Calculated properties

We ran PBEsol on Nb5Cu intermetallic (Cmmm) and found that its volume is 16.6 Å^3/atom.

When the zirconium niobium boride ZrNbB4 (Pmmm) ((1,1) superlattice) is calculated with LDA, the volume is 9.4 Å^3/atom.